DFT results

CdSnO₃ (R32, no. 155) by MACE-MPA-0+D3(BJ) (machine-learned potential) => mean atomic volume 13.1 Å^3/atom